Simulation summary

Crystal  System  Method  Remark  Barrier along the proposed path, relative to the adsorbed reactant [eV]
MoOCl4* → MoOCl3* + Cl* on Mo(110) precovered with 5.3 NH/nm²  cell cross-section 1.12 nm^2  r²SCAN+rVV10//rev-vdW-DF2  the same calculation in rev-vdW-DF2 missed its lab check on clean surfaces' barriers; the layer rearranges into a higher form than its reference, and a lower one may exist; a pose with a barely broken bond is lower; an adsorbed state may be short-lived; it may split as it lands; no saddle, as the path falls straight to the products; the top lies below the separated reactants or products  -0.01